Computed values

r2SCAN gives Ag5Zn2 (C2/c) an interband ε2 (3 eV) of 3.4 and an interband ε2 (5 eV) of 3.9. r2SCAN gives Mg2Ir5SiB2 (P4/mbm) an interband ε2 (3 eV) of 12 and an interband ε2 (5 eV) of 11.